DFT results

r2SCAN shifted to the HSE06 gap predicts that NaAg2LuF8 (I422) has a direct-transition absorption onset at α = 1 × 10⁴ cm⁻¹ of 3.20 eV, a calculated onset energy in excess of the band gap E_g of 0.01 eV, a direct-transition absorption onset at α = 10 × 10⁴ cm⁻¹ of 3.20 eV, a linear absorption coefficient (direct transitions, 589 nm) of 0.00 per μm and an ideal solar conversion efficiency of a 0.5 micron thick PV cell without phonon-assisted absorption of 1.4 %.

r2SCAN+rVV10 gives NbWSe₅ (#11) a minimum Se–Se interatomic distance of 2.33 Å, a closest W–Se contact distance of 2.51 Å and a closest Nb–Se contact distance of 2.63 Å.

r2SCAN predicts that Ti₄MnRh (#123) has a V_zz(Mn) of 1.39 ×10²¹ V/m², a quadrupole asymmetry parameter for manganese of 0.00, an abs(C_Q) for Mn of 11.1 MHz, a position of the highest-frequency peak in the manganese NQR spectrum of 3.32 MHz, a V_zz(Rh) of -1.39 ×10²¹ V/m² and a quadrupole asymmetry parameter for rhodium of 0.00.

r2SCAN+U gives Ni15O16 (R-3m) a net spin moment of 0.13 μB/atom.

r2SCAN predicts that SrIn₆Sn₂ (#164) has a perceptual lightness L* of 93, a color coordinate a* of -1, a color parameter b* of 1 and a C* value in CIELAB color space of 1.

r2SCAN gives La₂NiIr₂ (#71) a plasma energy of 3.10 eV, an RMS Fermi velocity of 4.28 ×10⁵ m/s, a resistivity–mean free path product (ρλ) of 23.1 ×10⁻¹⁶ Ω m², a min. plasma freq. of 2.42 eV, a Drude plasma energy (maximum over directions) of 3.69 eV and a ρ_0λ along the best axis of 16.9 ×10⁻¹⁶ Ω m².

r2SCAN predicts that CdRuF₆ (#148) has an electron DOS effective mass of 7.4 m0, a CB effective density of states at 300 K of 5.1e+20 cm⁻³, a separation between the lowest conduction band and the next one of the same spin of 0.02 eV, an energy separation to the opposite-spin conduction band minimum of 1.44 eV, a m_h of 9.5 m0 and a m*_DOS,h of 6.6 m0.

r2SCAN gives CuAuSe₄ (#13) an imaginary dielectric function ε_2 (interband only) at 3 eV of 10 and an imaginary dielectric function ε_2 (interband only) at 5 eV of 7.7.